Computed values

Within MS-PBEl, YTiCu3Pd3 in Pm (remark: doubtful: it includes the strain energy of another functional's geometry) is found to have a formation energy of -0.45 eV per atom.
Within LDA, GeSiC2 in Ama2 (remark: doubtful: it includes the strain energy of another functional's geometry) is found to have a formation energy of 0.84 eV per atom.
Within HSE06, V2MoSi in Ama2, orthorhombic (remark: doubtful: it includes the strain energy of another functional's geometry) is found to have a formation energy of -0.57 eV per atom.
Within r2SCAN, Ti3CoRu2Si3 in Amm2 is found to have a formation energy of -0.84 eV per atom.
Cd4S3Se in C2/m, monoclinic was studied in BEEF-vdW (remark: doubtful: it includes the strain energy of another functional's geometry), where its formation energy equals -0.53 eV per atom.
TaNbMo2P4 in P3m1 was studied in PBEsol, where its formation energy equals -0.89 eV per atom.
InSb3Se6 in P21/m, monoclinic was studied in N12 (remark: doubtful: it includes the strain energy of another functional's geometry), where its formation energy equals -0.28 eV per atom.
RhPt2Pd8 in C2/m, monoclinic was studied in PET-MAD-S 1.6 (machine-learned potential), where its formation energy equals -0.01 eV per atom.
Nb2WMo in P4/mmm, tetragonal was studied in PET-OMat-S (machine-learned potential), where its formation energy equals -0.06 eV per atom.
KRbSn2S3 in R-3m, rhombohedral was studied in HSE06, where its formation energy equals -0.75 eV per atom.
Within r2SCAN, SrCa2Cr3Ni3P6 in F222 is found to have a formation energy of -0.79 eV per atom.
Within PBEsol, NbV5IrAu in Pmm2, orthorhombic is found to have a formation energy of -0.26 eV per atom.
Within r²SCAN+SOC, Pd4BiAs3 in Imm2, orthorhombic (remark: doubtful: it includes the strain energy of another functional's geometry) is found to have a formation energy of -0.30 eV per atom.
Within PBEsol, FrNa2LiCu2P2 in C2/m, monoclinic is found to have a formation energy of -0.33 eV per atom.
Within vdW-DF2, SrZn11 in I41/amd (remark: doubtful: it includes the strain energy of another functional's geometry) is found to have a formation energy of -0.06 eV per atom.
Within MACE-MPA-0 (machine-learned potential), Zr3Pt2NiGe3 in Imm2, orthorhombic is found to have a formation energy of -0.90 eV per atom.
La2MnReIn10 in I4/mmm, tetragonal was studied in rMS-RPBEl (remark: doubtful: it includes the strain energy of another functional's geometry), where its formation energy equals -0.22 eV per atom.
Mn5Ga6 in Immm, orthorhombic was studied in r2SCAN, where its formation energy equals -0.17 eV per atom.
Within r²SCAN+rVV10, Cr4MoWS4Se8 in Cm (remark: doubtful: it includes the strain energy of another functional's geometry) is found to have a formation energy of -0.63 eV per atom.
TiV2WN2 in Imm2, orthorhombic was studied in PET-OMAD-S (machine-learned potential), where its formation energy equals -0.96 eV per atom.
Within TM, NaRhSe2 in R-3m (remark: doubtful: it includes the strain energy of another functional's geometry) is found to have a formation energy of -0.70 eV per atom.
Within SevenNet-0 (machine-learned potential), magnesium scandium selenide (MgSc2Se4) in P-42m, tetragonal is found to have a formation energy of -1.39 eV per atom.
Ru6Co6Cu3Ni in Fmm2, orthorhombic was studied in r2SCAN (remark: doubtful), where its formation energy equals 0.19 eV per atom.
TaNb2C2 in R-3m, rhombohedral was studied in r²SCAN+SOC, where its formation energy equals -0.70 eV per atom.